crystal & space group & case & theory & remark & isotropic ²⁹Si hyperfine coupling a [MHz] & axial ²⁹Si hyperfine coupling b (A∥ = a + 2b) [MHz] \\
\hline
diamond cubic Si & - & Coᵢ center, charge +1, spin 1, about Td symmetry, nucleus: Si with 4 Si at 2.35 to 2.36 Å, 4.73 Å from the atom with the most spin, mean of 4 alike & HSE06 & the isotropic part lacks core polarization & 0.47 & -0.15 \\
beta-Si3N4 & P63/m & Al on Si's site, charge 0, spin 1/2, about Cs symmetry, nucleus: Si with 4 N at 1.72 to 1.74 Å, 4.31 Å from the atom with the most spin, mean of 2 alike & DD-PBE0 on HSE06 geometries & the isotropic part lacks core polarization & 1.23 & -0.15 \\
Si₂N₂O & Cmc2₁ & (Hᵢ + P_Si) complex, charge -1, spin 1/2, about C1 symmetry, nucleus: Si with 1 O at 1.64 Å and 3 N at 1.70 to 1.72 Å, 2.73 Å from the atom with the most spin & r2SCAN on HSE06 geometries & this charge is never the stable one; the isotropic part lacks core polarization & -20.8 & -1.80 \\
4H-SiC & - & Niᵢ center, 4H polytype, charge +1, spin 1/2, about Cs symmetry, nucleus: Si with 4 C at 1.85 to 1.89 Å, 3.79 Å from the atom with the most spin, mean of 2 alike & r2SCAN on HSE06 geometries & the isotropic part lacks core polarization & -7.44 & -3.01 \\
alpha-quartz SiO₂ & - & Sc_Si center, charge 0, spin 1/2, about C1 symmetry, nucleus: Si with 4 O at 1.60 to 1.63 Å, 4.17 Å from the atom with the most spin & r2SCAN on HSE06 geometries & HSE06, which gave the structure, may spread the hole too far; the isotropic part lacks core polarization & 1.13 & -0.14 \\
monoclinic HfO₂ & P2₁/c & (Hᵢ + Si_Hf) complex, charge 0, spin 1/2, about C1 symmetry, nucleus: Si with 3 O at 1.64 to 1.67 Å, part of the defect and with the most spin & PBEsol on HSE06 geometries & this charge is never the stable one; the isotropic part lacks core polarization & -1027 & -50.4 \\